Simulation summary

Task: estimate the PBEsol result for a neutral Va_In center (site 1 of 3) in triclinic ordered In0.75Al0.25As0.5Sb0.5 (P1) (32 atoms per supercell) (remark: doubtful).
Answer: total spin moment ms of the cell 0.000 μB and largest on-site spin moment 0.000 μB

Task: estimate the PBEsol result for a Fe_Ir center in rhombohedral Ca4IrO6 (calcium iridium oxide) (R-3c) (on 1 of 4 sublattice sites).
Answer: total spin moment ms of the cell 5 μB and largest on-site spin moment 1.784 μB

Task: estimate the PBE0-1/3 result for a Cd_Ga center (4-fold site) in orthorhombic Ca2Ga2O5 (calcium gallium oxide) (Ima2) (with 12.5% cadmium) (remark: doubtful).
Answer: total spin moment ms of the cell 1 μB

Q: What does r2SCAN give for N substituting for O in Sr2ScRuO6 (R-3) (1 in 18) (remark: not the ground state; doubtful: two programs disagree under PBEsol)?
A: The total spin moment ms of the cell is 5.994 μB.

Q: What does optB88-vdW give for a neutral In vacancy (site 1 of 3) in InTe (C2/m) (36-atom cell) (remark: doubtful)?
A: The total spin moment ms of the cell is 0.006 μB and the largest on-site spin moment is 0.001 μB.

Task: estimate the PBEsol+SOC result for a P_O center (site 1 of 3) in monoclinic FInO4W (C2/m) (on 1 of 16 sublattice sites).
Answer: total spin moment ms of the cell 0.999 μB, largest on-site spin moment 0.332 μB and maximum absolute m_orb over all atomic sites 0.003 μB

Task: estimate the r2SCAN result for a neutral Pb-on-Te antisite (site 2 of 2) in Pb4SeTe3 (Cmmm) (32-atom cell) (remark: doubtful: the moment doesn't fit the electron count, so bands are partly filled on this k-mesh).
Answer: total spin moment ms of the cell 1.477 μB and largest on-site spin moment 0.398 μB

Q: What does PBEsol give for a N_O center (next to 2 Mn and 1 W) in orthorhombic Mn2HfWO8 (manganese hafnium tungsten oxide) (Cmmm) (on 1 of 16 sublattice sites) (remark: not the ground state; doubtful: the moment doesn't fit the electron count, so bands are partly filled on this k-mesh)?
A: The total spin moment ms of the cell is 14.72 μB and the largest on-site spin moment is 3.177 μB.

Q: What does PBEsol+SOC give for a Re_Cd center in sphalerite-type CdTe (on 1 of 16 sublattice sites) (remark: doubtful)?
A: The total spin moment ms of the cell is 0.765 μB, the largest on-site spin moment is 0.419 μB and the maximum absolute m_orb over all atomic sites is 0.088 μB.

Task: estimate the HISS result for an I_Se center (site 2 of 7) in monoclinic ordered VPtS0.5Se3.5 (Pm) (on 1 of 14 sublattice sites).
Answer: total spin moment ms of the cell 5 μB and largest on-site spin moment 1.688 μB

Q: What does rMGGAC give for a neutral H_i center in monoclinic AlClS (P21/m) (48 atoms per supercell)?
A: The total spin moment ms of the cell is 1 μB and the largest on-site spin moment is 0.282 μB.

Q: What does WC give for a Ta_Ti center in rhombohedral TiV2MoO6 (titanium vanadium molybdenum oxide) (R3) (on 1 of 4 sublattice sites) (remark: doubtful)?
A: The total spin moment ms of the cell is 9 μB and the largest on-site spin moment is 1.754 μB.

Task: estimate the N12 result for a Sb_Pt center in a sheet of HfSnPtS6 (hafnium tin platinum sulfide) (on 1 of 4 sublattice sites) (remark: doubtful).
Answer: total spin moment ms of the cell 0.500 μB and largest on-site spin moment 0.065 μB

Q: What does N12 give for a Hg_Li center in monoclinic LiYW2O8 (lithium yttrium tungsten oxide) (P2/c) (on 1 of 4 sublattice sites)?
A: The total spin moment ms of the cell is 0.934 μB and the largest on-site spin moment is 0.269 μB.

Task: estimate the PBEsol result for B substituting for Ge in ZnGeO3 (Pnma) (12.5% B).
Answer: total spin moment ms of the cell 1 μB and largest on-site spin moment 0.385 μB

Q: What does PBEsol give for a neutral Va_Al center in tetragonal Al2Se3 (aluminum selenide) (I41md) (30 atoms per supercell) (remark: doubtful)?
A: The total spin moment ms of the cell is 0.325 μB and the largest on-site spin moment is 0.053 μB.